DFT results

r2SCAN+rVV10 predicts that wurtzite Al₀.₆₇Sc₀.₃₃N alloyed with Hf at 8.33% of the metal sites and C at 8.33% of the non-metal sites (zero pressure, one Al₂₈Sc₁₆Hf₄C₄N₄₄ SQS) has a static permittivity perpendicular to c (at fixed strain) of 10.27 and a static permittivity along c (at fixed strain) of 16.46.
LDA predicts that Cd-substituted wurtzite ZnO (8.33% cation-site substitution) ((0001) epitaxial film, -1% biaxial strain, alloy modeled by one Zn₄₄Cd₄O₄₈ SQS) (remark: not checked against measurements) has a static permittivity perpendicular to c (at fixed strain) of 9.79 and a static permittivity along c (at fixed strain) of 10.44.
r2SCAN gives Ca-Si co-doped wurtzite GaN with 8.33% Ca and 8.33% Si on the cation sites ((0001) epitaxial film, 0% biaxial strain, alloy modeled by one Ga₄₀Ca₄Si₄N₄₈ SQS) (remark: not checked against measurements) a static permittivity perpendicular to c (at fixed strain) of 10.17 and a static permittivity along c (at fixed strain) of 11.10.